Calculations on Li₃Ga₂AlS₅O (Cm) with WC (remark: doubtful) yield a direction-averaged hole mass m_h (harmonic mean) of 0.685 m0.
Calculations on LiPSe₂ (Cc) with PW91 yield a direction-averaged hole mass m_h (harmonic mean) of 0.549 m0.